Simulation summary

Formula	Space group	System	Functional	Remark	Distance from the N atom to its nearest neighbour, Ti (charge -3) [Å]
Pb2ZrTiO6	R3m	interstitial N	r2SCAN	the guest may have taken a host atom's site	1.86